Calculated properties

Within r2SCAN meta-GGA, a neutral vacancy on the sulfur sublattice (V_S) (site 3 of 3) in Pb₅S₃SeTe (space group Imm2) (30-site supercell, all Δμ = 0 relative to the elemental phases) is found to have a defect formation enthalpy ΔH_f of 2.53 eV.
Within r2SCAN meta-GGA, the (100) surface of PbO2 (space group Pnma) (16.3 Å film) is found to have an avg. NN distance r_NN of 2.198 Å, a slab thickness d between the centres of the outermost atoms of 14.29 Å and a minimum atomic pair distance r_min of 2.164 Å.
A two-dimensional crystal of GST124 (space group Pbam) (1 ML) was studied in r2SCAN+rVV10, where its energy of cleavage equals 0.37 J/m^2.
HfZrTa₂Si₂ (space group I4mm) was studied in r2SCAN meta-GGA, where its D(E) averaged from about 0.2 eV below to about 0.2 eV above E_F equals 0.436 states/eV per atom.
Within r2SCAN meta-GGA, scandium substituting for copper (Sc_Cu) in chalcopyrite copper aluminum diselenide (1 out of 8) (remark: doubtful: the moment doesn't fit the electron count, so bands are partly filled on this k-mesh) is found to have a M_tot per cell of 1.556 Bohr magnetons and a maximum spin magnetic moment on a single atom of 0.769 Bohr magnetons.
Lead substituting for aluminum (Pb_Al) in Ba₃AlO₅ (space group I4/mcm) (1 out of 8) was studied in vdW-DF-cx (remark: doubtful: it includes the strain energy of another functional's geometry), where its ΔE_sub equals 5.47 eV.
Within SCAN, aluminum substituting for chromium (Al_Cr) (4-fold site) in Cr₂₃C₆ (space group Fm3̄m) (1 out of 23) is found to have a D(E) averaged from about 0.4 eV below to about 0.4 eV above E_F of 0.838 states/eV per atom.
LaYAgZn (space group F4̄3m) was studied in LDA (VWN), where its calculated E_g equals 0.00 eV.
Cobalt substituting for rhodium (Co_Rh) in RhCu₂ (space group P3̄m1) (1 out of 9) was studied in r2SCAN+rVV10, where its D(E) averaged from about 0.4 eV below to about 0.4 eV above E_F equals 0.642 states/eV per atom, its spin polarization near the Fermi level equals -16.32 %, its M_tot per cell equals 3.917 Bohr magnetons and its maximum spin magnetic moment on a single atom equals 2.058 Bohr magnetons.
The (10-10) surface of Sc3RhIn3Sn2 (space group P-62m) (19.0 Å film) was studied in DFT (PBEsol), where its D(E) averaged from about 0.2 eV below to about 0.2 eV above E_F equals 0.426 states/eV per atom.
A neutral vacancy on the titanium sublattice (V_Ti) in TiMo₃ (space group Cmmm) (36-atom supercell) was studied in r2SCAN+rVV10, where its D(E) averaged from about 0.4 eV below to about 0.4 eV above E_F equals 0.783 states/eV per atom.
Silicon substituting for arsenic (Si_As) (site 4 of 4) in In₃Al₂PAs₄ (space group Imm2) (1 out of 20) was studied in HSE06 hybrid DFT, where its calculated maximum gap around the Fermi energy equals 1.196 eV and its calculated ε(lowest unoccupied) − ε(highest occupied) equals 0.000 eV.
Within MACE-MPA-0 (machine-learned potential), In substituting for Zn in Cu2ZnSnS4 (space group Pmn21) (1 in 4) is found to have a ΔE_sub of 0.52 eV.
Within HSE06 hybrid DFT, Co substituting for Cu in BaCu2O2 (space group I41/amd) (1 in 12) (remark: doubtful: it includes the strain energy of another functional's geometry) is found to have a ΔE_sub of -0.42 eV.
Ge3SnSi4 (space group Cm) was studied in SevenNet-l3i5 (machine-learned potential), where its enthalpy of formation equals 0.04 eV atom⁻¹.
Within SevenNet-l3i5 (machine-learned potential), Nb₈Zr (space group C2/m) is found to have a cell volume per atom of 18.9 A^3/atom.
a (110)-oriented TiNiSb surface (space group F4̄3m) (thickness t = 8.3 Å) was studied in DFT (PBEsol), where its surface energy γ equals 1.27 J/m^2.
A neutral vacancy on the nitrogen sublattice (V_N) (site 2 of 3) in Hf₂MoN₃ (space group P6̄m2) (48-atom supercell) was studied in r2SCAN meta-GGA, where its average outward breathing displacement of the defect's nearest neighbours equals -0.013 Å and its maximum change in position of a host atom equals 0.137 Å.
Zn3S2Te (space group P63mc) was studied in HSE03+SOC, where its calculated lowest direct bandgap equals 0.714 eV and its harmonic mean of the directional hole effective masses equals 0.264 m0.
The (110) surface of MoCo2Al (space group P4/mmm) (7.6 Å film) was studied in r2SCAN meta-GGA, where its avg. NN distance r_NN equals 2.430 Å, its slab thickness d between the centres of the outermost atoms equals 6.121 Å and its minimum atomic pair distance r_min equals 2.365 Å.
a (010)-oriented In₂Ga₃P₂Sb₃ surface (space group Cm) (thickness t = 8.5 Å) was studied in HSE06 hybrid DFT, where its avg. NN distance r_NN equals 2.483 Å, its slab thickness d between the centres of the outermost atoms equals 7.457 Å and its minimum atomic pair distance r_min equals 2.328 Å.
Neutral chromium on the cobalt site (Cr_Co) in Nb₂Cr₃Co (space group R3̄m) (24-site supercell, all Δμ = 0 relative to the elemental phases) was studied in r2SCAN meta-GGA, where its defect formation enthalpy ΔH_f equals 0.23 eV.
The (001) surface of Pt6Pd5Ga (space group Immm) (17.5 Å film) was studied in r2SCAN meta-GGA, where its surface energy γ equals 1.86 J/m^2.
Rb2FeI4 (space group P21) was studied in r2SCAN meta-GGA, where its maximum spin magnetic moment on a single atom equals 3.511 Bohr magnetons.